Simulation summary

Within DFT-HSE06, rhombohedral Y3CaNa3O7 (R3, rhombohedral) is found to have a volume of 13.5 Å³/atom. Within DFT-r2SCAN, the V_N× defect in triclinic Ti2YCeBa2N6 (P-1, triclinic) is found to have a change of the net moment by a vacancy of 0.75 μB.